DFT results

[ωB97X-D3(BJ)] gaseous CHF=CF, name: 1,2-difluorovinyl radical: Hirshfeld spin density on the carbon bearing no hydrogen atoms = 0.79, Hirshfeld spin density on the CH group = 0.04
[ωB97X-D3(BJ)] gaseous tBuF⁺, doublet, cation of: tert-butyl fluoride: Hirshfeld spin density on the carbon bearing no hydrogen atoms = 0.21, unpaired spin population on fluorine from Hirshfeld analysis = 0.11
[ωB97X-D3(BJ)] gaseous MeCpH⁺, doublet, cation of: 1-methylcyclopentadiene: Hirshfeld spin density on the carbon bearing no hydrogen atoms = 0.29, lowest CH group spin population (Hirshfeld) = 0.06, highest CH group spin population (Hirshfeld) = 0.39, Hirshfeld spin density on the CH2 group = 0.04